Computed values

Within LDA, a 2D sheet of VPBr (+1% biaxial strain in its plane) (remark: doubtful) is found to have an E_vac − EF of 4.37 eV. A 2D sheet of Nb₂WMoS₆Se₂ (+1.5% biaxial strain in its plane) was studied in LDA, where its E_vac − EF equals 6.12 eV.